Calculated properties

According to r2SCAN+rVV10, polar orthorhombic HfO2 (space group 29) with cation-site Sc at 6.25% and compensating O vacancies on 1.56% of the O sublattice ((111) film, +1% biaxial strain, one Hf30Sc2O63 SQS) (remark: not checked against measurements) has an a lattice parameter of 5.244 angstrom, a unit-cell edge b of 5.035 angstrom and a c of 5.079 angstrom.

At the DFT-r2SCAN level, wurtzite Zn0.67Mg0.33O with Al on 12.5% of the cation sites and compensating vacancies on 6.25% of the cation sites (stress-free, one quasi-random Zn23Mg16Al6O48 cell) (remark: not checked against measurements) shows an a lattice parameter of 3.230 angstrom and a c of 5.104 angstrom.

At the DFT-r2SCAN level, tetragonal Ga3Ta in I4/mmm, no. 139 shows a unit-cell parameter a of 3.789 angstrom and a lattice constant c of 8.667 angstrom. Experimentally, it has a = 3.796, c = 8.704 Å (D022).

At the DFT-r2SCAN level, polar orthorhombic ZrO2 (space group 29) with cation-site Gd at 6.25% and compensating O vacancies on 1.56% of the O sublattice ((111) film, +2% biaxial strain, one Zr30Gd2O63 SQS) (remark: not checked against measurements) shows an a lattice parameter of 5.334 angstrom, a unit-cell edge b of 5.140 angstrom and a c of 5.174 angstrom.

At the DFT-PBEsol level, layered hexagonal (held flat) Ga0.75Sc0.25N with Lu on 8.33% of the cation sites (stress-free, one quasi-random Ga32Sc12Lu4N48 cell) (remark: not checked against measurements) shows an a lattice parameter of 3.467 angstrom and a c of 4.577 angstrom.

At the DFT (LDA) level, perovskite SrTiO3 ((111) film at +0.5% biaxial strain, space group Cc, pseudocubic axes a ≤ b ≤ c) (remark: not checked against measurements) shows a unit cell parameter a of 3.860 angstrom, a cell parameter along the b axis of 3.861 angstrom, a lattice constant c of 3.861 angstrom, a unit-cell volume per formula unit (V/Z) of 57.53 Å3, an average cation–anion–cation bond angle between linked octahedra of 170.3 degrees and a maximum lattice angle deviation from 90° of 0.4 degrees.

According to DFT-r2SCAN, wz-GaN:Mg,Ti with 4.17% Mg and 4.17% Ti as percentages of all cation sites (zero stress, one Ga44Mg2Ti2N48 special quasirandom structure (SQS)) (remark: not checked against measurements) has an a lattice parameter of 3.196 angstrom and a c of 5.187 angstrom.

At the DFT-r2SCAN level, zinc-blende Al0.75Sc0.25N doped with 18.8% Zn on the cation sublattice and compensated by 6.25% vacancies on the N sublattice (zero stress, one Al27Sc12Zn9N45 special quasirandom structure (SQS)) (remark: not checked against measurements) shows an a lattice parameter of 4.546 angstrom.

According to DFT (LDA), zb-GaN:In with In on 8.33% of cation sites (zero stress, one Ga44In4N48 special quasirandom structure (SQS)) (remark: not checked against measurements) has an a lattice parameter of 4.496 angstrom.

At the r2SCAN+rVV10 level, lutetium-doped GaN, hexagonal BN-like polymorph with planarity enforced, 4.17% cation-site doping (zero stress, one Ga46Lu2N48 special quasirandom structure (SQS)) (remark: not checked against measurements) shows an a lattice parameter of 3.328 angstrom and a c of 4.695 angstrom.

According to DFT-PBEsol, strontium-doped ZnO, hexagonal BN-like polymorph with planarity enforced, 25% cation-site doping (zero stress, one Zn36Sr12O48 special quasirandom structure (SQS)) (remark: not checked against measurements) has an a lattice parameter of 3.573 angstrom and a c of 4.792 angstrom.

At the DFT (LDA) level, zinc blende AlN with Ca on 25% of the cation sites and Ta on 12.5% of the cation sites (stress-free, one quasi-random Al30Ca12Ta6N48 cell) (remark: not checked against measurements) shows an a lattice parameter of 4.577 angstrom.

At the r2SCAN+rVV10 level, AgTaO3 perovskite (unstressed R-3c structure, pseudo-cubic axes ordered a ≤ b ≤ c) shows a unit cell parameter a of 3.916 angstrom, a cell parameter along the b axis of 3.916 angstrom, a lattice constant c of 3.917 angstrom and a unit-cell volume per formula unit (V/Z) of 60.05 Å3.

According to DFT-r2SCAN, Si-doped wurtzite AlN with Si on 6.25% of cation sites and charge-compensating vacancies on 2.08% of cation sites ((0001) film, -3% biaxial strain, one Al44Si3N48 SQS) (remark: not checked against measurements) has an a lattice parameter of 3.005 angstrom and a c of 5.048 angstrom.

At the r2SCAN+rVV10 level, polar orthorhombic (Pca21) HfO2 with Er on 6.25% of the cation sites and compensating vacancies on 1.56% of the O sites ((001) film at 0% biaxial strain, one quasi-random Hf30Er2O63 cell) (remark: not checked against measurements) shows an a lattice parameter of 5.244 angstrom, a unit-cell edge b of 5.032 angstrom and a c of 5.071 angstrom.

At the DFT-r2SCAN level, nonpolar layered hexagonal Al0.67Sc0.33N in which the layers are held flat, beryllium substitutes for 6.25% of the cations and 2.08% of the nitrogen sites are left empty to compensate (zero stress, one Al29Sc16Be3N47 special quasirandom structure (SQS)) (remark: not checked against measurements) shows an a lattice parameter of 3.419 angstrom and a c of 4.298 angstrom.